crystal	space group	case	method	result	measured
BaWO$_4$-II	-	temperature: 300	Boltzmann equation in the hybrid HSE06	mean lattice thermal conductivity at 300 K by the Boltzmann equation in HSE06 1.04 W/(m K); lattice thermal conductivity in its worst direction at 300 K by the Boltzmann equation in HSE06 0.68 W/(m K); ratio of the best direction's lattice thermal conductivity to the worst's at 300 K by the Boltzmann equation in HSE06 1.83; mean width of the phonons, as a share of their frequency, at 300 K by the Boltzmann equation in HSE06 3.23 %; share of the lattice thermal conductivity that is tunnelling between modes at 300 K by the Boltzmann equation in HSE06 35.60 %	BaWO4 (I41/a): thermal conductivity 3 W/(m K) (single crystal, 298 K)
orthorhombic perovskite CaCoO$_3$	Pnma, orthorhombic	-	r²SCAN	energy of formation -2.0 eV per atom	-
ordered Zr$_{0.5}$Ti$_{0.5}$Te$_2$	P2/m, monoclinic	-	r²SCAN+rVV10	plasma frequency along a 2.55 eV; plasma frequency along b 2.41 eV; plasma frequency along c 1.59 eV; highest plasma frequency of any direction 2.55 eV	-
Pb4Zr3TiO12	R3c	-	r²SCAN	net moment 0.0 μB per atom	-